- reaction Rh(MeCp)(chd)* → Rh(MeCp)* + chd* on Rh(211) precovered with 11.2 H per nm², 1.78 nm² cell, chd: 1,3-cyclohexadiene: optB88-vdW//rev-vdW-DF2 (remark: the same calculation in rev-vdW-DF2 missed its lab check on clean surfaces' barriers; DFT didn't follow the whole path; an earlier saddle may be higher) transition-state energy relative to the gas-phase reactant -1.33 eV
- o-HfO2 (space group Pca2_1), S-for-O substitution complexed with a vacancy on the O sublattice, ground-state configuration along the migration path: PBEsol (remark: a rival form or path lies close; not checked against measurements) relaxation volume of the defect with charge 0 5.9 Å^3
- Ge3≡Ge• dangling bond near the GeO2/Ge(001) interface, 1.5 Å into the Ge from interface 2, total charge 0, reaction: Ge-H + H2O → Ge-OH + H2: RPBE (remark: one path at one site in one model; not checked against measurements) initial state (IS) energy with the noninteracting neutral passivated defect and H2O gas molecule as the reference 0.41 eV, transition-state energy E_TS referenced to the isolated neutral passivated dangling bond and H2O(g) 2.10 eV
- α-Ge, substitutional Mo, most favourable atomic arrangement for each defect charge: HSE06 (remark: the spin is unsure) lowest principal elastic dipole moment at charge -1 and E_F = E_v (positive sign: defect expands the lattice) 1.4 eV, median eigenvalue of P_ij for q = -1 and E_F = E_v (positive = lattice expansion) 1.4 eV, maximum principal elastic dipole, charge -1, E_F − E_VBM = 0 (positive for expansion) 2.8 eV
- tetragonal SrTiO3, Os-for-Ti substitution, μ_tot(q = +1) = 3 μB, μ_tot(q = 0) = 2 μB: HSE06 (remark: depends on the cell's size; may include a distortion of the host itself) (+/0) defect level above the top of the valence band 2.60 eV, (+/0) defect level below the bottom of the conduction band 0.76 eV
- SiO2(101) (α-cristobalite, 4.9 single silanols/nm²), band of the Si-O stretch of OH bonded to Si (mixed with the motion of the slab's own bonds; the higher in wavenumber of 2 such; 2 modes per cell) at the reacting site after the step O-H* + SiMe2(NMe2)2 → O-SiMe(NMe2)2* + CH4, 1.6 nm² supercell: r2SCAN+rVV10 (remark: such values missed their lab check in r2SCAN+rVV10; the product may have lower forms) harmonic vibrational frequency (intensity-weighted average) 964 cm^-1, harmonic vibrational frequency upon H-to-D isotopic substitution 945 cm^-1
- amorphous In-Ga-Zn oxide (In:Ga:Zn = 3:1:1), O atom (bonded to 2 In, 1 Ga and 1 Zn; 3.81 Å from the defect) at interstitial H (charge -1; as a hydroxyl; nearest metals Ga at 2.4 Å, In at 2.5 Å, In at 2.6 Å, Ga at 2.9 Å and In at 3.1 Å): r2SCAN (remark: not checked against measurements; a learned potential made the glass; it may ionize in a larger cell; metals trap two of the electrons, and in HSE06 such forms are almost never as stable as charge +1; includes a lasting rearrangement of the glass; without the cell's charged background, about 0.2 eV higher per unit of positive charge; with the core hole its sign may differ) initial-state O 1s core-level binding energy shift relative to the O average in the defect-free film 0.11 eV, O 1s binding energy shift in the initial-state approximation, relative to the same atom without the defect 0.27 eV
- Ta(CH3O)4(NH)* dissociation to Ta(CH3O)4N* + H* over ε-TaN(10-11) with N termination: r2SCAN+rVV10//rev-vdW-DF2 (remark: this method puts whole depositions too far uphill) ΔE_rxn (species adsorbed separately) -0.88 eV
- rocksalt MgO, B-for-Mg substitution complexed with a vacancy on the O sublattice, q = +1, point group Cs: r2SCAN average distance between the defect B atom and 2 neighboring O atoms 1.426 Å, total spin magnetic moment 0 Bohr magnetons
- C at the coincidence interface of Cu(111) with two sheets of 2H-MoS2, one impurity atom per 1.04 nm², near-coincidence match of 19:12 surface cells, in-plane rotation 6.6°, misfit accommodated by straining MoS2 -0.2% and -0.2%: rev-vdW-DF2 (remark: the same calculation in r2SCAN missed its lab check; an idealized interface, with no sites tried inside the MoS2) free-surface minus interface segregation energy per solute atom (Rice-Wang, negative = embrittling), with the solute on the Cu fracture surface -0.04 eV
- BP (F-43m) at 3.12% Te occupancy of the P site (1.3×10²¹ Te atoms per cm³), neutral dopants in a periodic supercell, undoped r2SCAN lattice parameters, without SOC: TASK on r2SCAN geometries (remark: not checked against measurements) change in VBM energy due to doping, with the host atom cores as reference -0.046 eV, Bloch spectral weight of the VB edge 99 %, tellurium character of the valence band edge 2.4 %, CBM shift upon doping, with host-core alignment -0.103 eV, CBM spectral weight 99 %, Te contribution to the conduction band minimum 4.8 %
- H-covered InP(001)-2×2, neutral B atom on In's site, one H adsorbed on each dimer, 1.39 nm² slab cell: HSE06-D3(BJ)//r2SCAN+rVV10 (remark: r2SCAN+rVV10 missed its lab check) segregation energy from the tenth atomic layer to the second atomic layer (negative if favourable) -0.17 eV, segregation energy from the tenth atomic layer to the fourth atomic layer (negative if favourable) -0.66 eV, segregation energy from the tenth atomic layer to the sixth atomic layer (negative if favourable) -0.03 eV, segregation energy from the tenth atomic layer to the eighth atomic layer (negative if favourable) -0.2 eV
- P42/nmc tetragonal ZrO2, Al on 12.5% of cation sites, compensating O vacancies on 3.12% of O sites, coherent with the (111) plane of the polar phase at -2% biaxial strain, in its own most stable orientation, one SQS supercell (Zr28Al4O62): r2SCAN+rVV10 (remark: the tetragonal cell is distorted, and is tetragonal only on average) Q_Bader(Al), mean 2.58 e, Q_Bader(Zr), mean 2.69 e, Q_Bader(O), mean -1.38 e
- cubic Pt (space group Fm-3m), close-packed step with a triangular microfacet (type B) between (111) terraces, non-reconstructed (331) vicinal slab, 1 ML step height, 5.6 Å terrace width: LDA on rescaled PBEsol geometries (remark: such dipoles came out smaller than the few measured ones) step dipole per period along the edge (positive values lower the work function) 0.128 D
- added carbon atom in amorphous Ta75Si25, in one cell, at the highest saddle of the easiest endless path, with nearby atoms Ta 2.02, Ta 2.05, Ta 2.11, Ta 2.30, Ta 2.33 Å away, without zero-point energy: PBEsol on rescaled r2SCAN geometries (remark: not checked against measurements; the glass itself settled at a site, which makes this unsure; a most stable site has a host atom moved to another place, and a lower one may have been missed; for H in metallic glasses such barriers are mostly above the measured ones; a learned potential made the glass) activation energy for diffusion 2.62 eV
- H at an interstitial site in amorphous In-Zn oxide (In:Zn = 1:3 at. ratio), averaged over 6 sites with the hydroxyl O coordinated by 2 In and 1 Zn, E_F at the CBM, referenced to ½H2: HSE06 (remark: a learned potential made the glass; not checked against measurements) E^f (q = +1) -0.75 eV
- clean (11-20) surface of the 4H polytype of SiC, C atom (bonded to 3 H and C) of intact adsorbed EtOH, θ = 0.93 nm⁻²: r2SCAN ΔSCF on r2SCAN+rVV10 geometries (remark: at best metastable, as a reacted form is lower) E_B(C 1s) (adsorbate-free surface E_vac = 0, calibrated to one experimental line) 290.94 eV, C 1s core-level shift with respect to the substrate line 3.13 eV, ΔBE_initial(C 1s) vs. substrate peak 0.93 eV, core-hole screening contribution to the C 1s BE shift relative to the substrate signal 2.20 eV
- the gas-phase reaction Hf(NMe2)(OMe)3 → Hf(OMe)3 + NMe2: a collision-limit estimate on CCSD(T)//PBE0-D3(BJ) (remark: not checked against measurements) common logarithm of an upper bound on the high-pressure-limit rate constant in s⁻¹ at 200 °C -22.3, common logarithm of an upper bound on the high-pressure-limit rate constant in s⁻¹ at 300 °C -15.0, common logarithm of an upper bound on the high-pressure-limit rate constant in s⁻¹ at 400 °C -9.9
- Pd(111) (clean surface), Mo atom (bonded to 6 C, and to Pd of the surface) of intact adsorbed Mo(CO)6, θ = 0.95 nm⁻²: PBEsol ΔSCF on r2SCAN+rVV10 geometries (remark: its lab check passed, but had no case like this; its calibration, in a metal, may not carry over; at best metastable, as a reacted form is lower; less sure for a transition metal in a compound) E_B(Mo 3d5/2) (E_F = 0, calibrated to one experimental line) 227.78 eV
- fluorinated (101) surface of anatase TiO2 carrying 5.2 terminal (singly bonded) and 5.2 bridging F per nm², I atom (bonded to Ti of the surface) of reacted SiH2I2 (split into FH2ISi (with F from the slab, with no bond to the surface) and I (on Ti)), θ = 0.86 nm⁻²: PBEsol ΔSCF on r2SCAN+rVV10 geometries (remark: its lab check passed, but had no case like this; other products may be lower) E_B(I 3d5/2) (adsorbate-free surface E_vac = 0, calibrated to one experimental line) 625.62 eV
- Ga_i in amorphous WO3, charge q = +3, average of all cells: r2SCAN (remark: a learned potential made the glass; a saddle is unconfirmed) Bader charge on the gallium (Ga) atom at the migration transition state 1.99 e, M_tot (migration transition state) 0.0 Bohr magnetons, Ga nearest-neighbor distance at the top of the migration barrier 1.78 Å, strain energy of the glass at the transition state of migration 5.68 eV
- dissociation of adsorbed AlF3 into AlF2* and F* on Al-terminated NiAl(100): RPBE//rev-vdW-DF2 E_TS − E_IS, with the adsorbed reactant as initial state 0.40 eV, transition-state energy relative to the gas-phase reactant -1.69 eV
- 2×1-reconstructed (100) face of silicon with each row consisting of identically oriented NH2–Si–Si–H dimers, band of the antisymmetric Si-C stretch of CH3 bonded to Si (mixed with the rock of CH3 bonded to Si; 2 modes per cell) at the reacting site after the step N-H* + SiMe3(NMe2) → N-SiMe3* + HNMe2, 1.2 nm² supercell: r2SCAN+rVV10 (remark: the product may have lower forms) share of the assigned vibration in the band 62 %
- hydroxylated α-Al2O3(0001), with 15.3 bridging OH per nm², band of the Hf-O stretch of OH bonded to Hf (mixed with the symmetric Al-O stretch of OH bonded to two Al and Hf; one mode per cell) at the reacting site after the step O-HfCl3* + H2O → O-HfCl2(OH)* + HCl (earlier: HfCl4 binds at O-H and loses Cl as HCl), 1.4 nm² cell: r2SCAN+rVV10 (remark: the product may have lower forms; less sure, as it couples to atoms that were held) share of the assigned vibration in the band 43 %